Calculated properties

r²SCAN gives Ti substituting for Al at the Σ3 (111)[1-10] symmetric tilt grain boundary in CsCl-type RuAl (solute concentration per unit boundary area: 1.62 nm⁻²) (remark: the solute's site lies off the boundary plane) a nearest-neighbour Ti–Ru spacing (minimum) of 2.54 Å, a nearest-neighbour Ti–Al spacing (minimum) of 3.02 Å, a Ti solute Bader net charge of 1.45 e and a segregation-induced normal expansion of the grain boundary, relative to the undecorated boundary of 0.02 Å.